Ti3GaB (space group Cmcm)
functional: optB88-vdW
calculated energy band gap: 0.0 eV

Ga<sub>2</sub>Se<sub>2</sub>Te (space group Immm)
functional: r²SCAN
calculated energy band gap: 0.0 eV

TaS<sub>2</sub>H (space group R3m)
functional: HSE06+D3
calculated energy band gap: 2.8 eV

intermetallic CaLaPdAu (space group F-43m)
functional: r2SCAN-L
calculated energy band gap: 0.0 eV

Hf3S4Se2 (space group P3m1)
functional: HISS+SOC
calculated energy band gap: 1.6 eV

Fr<sub>2</sub>CuAgO<sub>4</sub> (francium copper silver oxide) (space group Amm2)
functional: HSE06
calculated energy band gap: 2.8 eV

MgGaAlSe<sub>2</sub>Te<sub>2</sub> (space group P1)
functional: MS2
calculated energy band gap: 2.2 eV

TaNb<sub>6</sub>VSe<sub>4</sub> (tantalum niobium vanadium selenide) (space group I4mm)
functional: HSE03+SOC
calculated energy band gap: 0.0 eV